Simulation summary

Q: What does r²SCAN ΔSCF on r²SCAN+rVV10 geometries give for a Cl atom (bonded to Al; one of 2 alike) of intact adsorbed AlCl3 on fluorinated monoclinic HfO2(-111), with 18.3 F per nm² (coverage 0.76 per nm²) (remark: its lab check passed, but had no case like this; the surface is metastable, as it has a lower form; a bond of the surface opens)?
A: The Cl 2p3/2 core-level binding energy (CLBE, from the surface's pre-adsorption vacuum level, aligned to one measured peak) is 205.72 eV.